{"compound": "Sr8As2P3", "space_group": "#65", "method": "r2SCAN+rVV10", "d ln μ/d ln V of the magnetic moment μ": 0.45, "bulk modulus [GPa]": 38.7}
{"compound": "VPt6Ga", "space_group": "#123", "method": "r²SCAN", "d ln μ/d ln V of the magnetic moment μ": 1.48, "bulk modulus [GPa]": 246}